The (B$_{C}$–N$_{C}$) defect complex in diamond (C) (charge -1, spin 1/2, about Cs symmetry, nucleus: C with 4 C at 1.48 to 1.55 Å, 1.48 Å from the atom with the most spin) was studied in PBEsol on HSE06 geometries, where its ¹³C Fermi contact term a equals -10.7 MHz, its axial component b of the carbon-13 hyperfine tensor (A∥ = a + 2b) equals 0.96 MHz and its net unpaired spin inside the atomic Voronoi polyhedron equals 0.004 electrons.
A complex of a Si-on-C antisite and Si-site vanadium in 4H-SiC (4H polytype, charge +2, spin 1/2, on the hexagonal site of C and the hexagonal site of Si, about Cs symmetry, nucleus: C with 4 Si at 1.84 to 1.89 Å, 3.68 Å from the atom with the most spin, mean of 2 alike) was studied in DD-PBE0 on HSE06 geometries, where its ¹³C Fermi contact term a equals 4.67 MHz, its axial component b of the carbon-13 hyperfine tensor (A∥ = a + 2b) equals 0.82 MHz and its net unpaired spin inside the atomic Voronoi polyhedron equals 0.004 electrons.